Computed values

1. Si(001)–SiO2 interface model 2, Si atom (bonded to 1 H at 1.71 Å and 4 Si at 2.33 to 2.51 Å; bonded to the added H; 8.1 Å into the Si from the interface) at interstitial H (charge -1; 9.1 Å into the Si from the interface) in a stack: PBEsol ΔSCF on HSE06 geometries (remark: atoms' shifts narrowly missed their lab check; one small model of the interface; the frozen core made Si's shifts 12% too large in test molecules) silicon 2p core-electron binding energy relative to its average inside the Si with the defect absent -0.43 eV, initial-state part of ΔEB(Si 2p) w.r.t. the mean EB of interior sites in the Si with the defect absent -0.45 eV, ΔBE(Si 2p), final-state term, w.r.t. mean line inside defect-free Si 0.02 eV